First-principles data

LuAgSn (P6₃mc) (in the ScAgSn lattice) was studied in HSE12, where its calculated bandgap energy equals 0.00 eV.
Within hybrid DFT (HSE06), strontium hexafluorotitanate (R3̄m) is found to have a calculated bandgap energy of 6.56 eV.
Nb3Te (Pm-3n) was studied in WC, where its calculated bandgap energy equals 0.00 eV. Experiment gives Nb3Te (Pm-3n) a band gap of 0 eV (A15, a metal, no gap).
Within SCAN, herzenbergite (tin(II) sulfide) (under biaxial strain of +3% in the (100) plane) (remark: doubtful: the result may owe much to the strain of another method's geometry) is found to have a calculated bandgap energy of 1.44 eV. Experimentally, unstrained SnS (orthorhombic, Pnma) has a band gap of 1.09 eV (300 K, direct).
Within evGW0@PBEsol, Cs₂K₂OIBr (I4mm) is found to have a calculated bandgap energy of 3.18 eV.
Within rVV10, H₂Sn₂SOI₂ (Cm) is found to have a calculated bandgap energy of 1.49 eV.
CuInSb (P4/nmm) (on the lattice of AuInSb) was studied in DFT (r2SCAN), where its calculated bandgap energy equals 0.00 eV.
BeHgGeTe₄ (I4̄) was studied in hybrid DFT (HSE06), where its calculated bandgap energy equals 0.86 eV.